Computed values

With r2SCAN, we obtain for wolframite InNbO<sub>4</sub> a net magnetic moment of 0.0 μB/atom.
With r2SCAN, we obtain for tetragonal MgGa<sub>2</sub>GeN<sub>4</sub> (space group I-42m, tetragonal) a net magnetic moment of 0.0 μB/atom.
With rev-vdW-DF2, we obtain for orthorhombic LiMg<sub>2</sub>SbP (space group Immm, orthorhombic) a net magnetic moment of 0.0 μB/atom.
With r2SCAN, we obtain for rhombohedral CuSbTe<sub>2</sub> (space group R3m, rhombohedral) a net magnetic moment of 0.0 μB/atom.
With r2SCAN, we obtain for tetragonal Ag<sub>2</sub>InAlTe<sub>4</sub> (space group I-4, tetragonal) a net magnetic moment of 0.0 μB/atom.
With HSE06, we obtain for Mg2AsI5Br2 (space group P-1) a net magnetic moment of 0.0 μB/atom.
Calculations on Cs3CdGaO4 (space group P212121, #19) with r2SCAN yield a net magnetic moment of 0.0 μB/atom.
Calculations on 24R-SiC (space group R3m, rhombohedral) with r2SCAN yield a net magnetic moment of 0.0 μB/atom.
With r2SCAN+rVV10, we obtain for rhombohedral Ba<sub>6</sub>CoIn<sub>2</sub>Ta<sub>3</sub>O<sub>18</sub> (space group R-3m, rhombohedral) a net magnetic moment of 0.0 μB/atom.
Calculations on orthorhombic Na<sub>3</sub>PO<sub>4</sub> (space group Pmn2<sub>1</sub>, orthorhombic) with r2SCAN yield a net magnetic moment of 0.0 μB/atom.
Calculations on tetragonal BaMnSnBi (space group I4/mmm, tetragonal) with r2SCAN+rVV10 yield a net magnetic moment of 0.0 μB/atom.
Calculations on BaCaIr4 (space group F-43m) with r2SCAN yield a net magnetic moment of 0.2 μB/atom.
With r2SCAN+U, we obtain for monoclinic Zn<sub>2</sub>MnO<sub>3</sub> (space group Cc, monoclinic) a net magnetic moment of 0.0 μB/atom.
With r2SCAN+rVV10, we obtain for AgGaGeSe4 (space group I-4) a net magnetic moment of 0.0 μB/atom.
With r2SCAN+rVV10, we obtain for monoclinic MgZnSi<sub>2</sub>P<sub>4</sub> (space group P2<sub>1</sub>, monoclinic) a net magnetic moment of 0.0 μB/atom.
With r2SCAN, we obtain for Cu4CdSn (space group P63mc) a net magnetic moment of 0.0 μB/atom.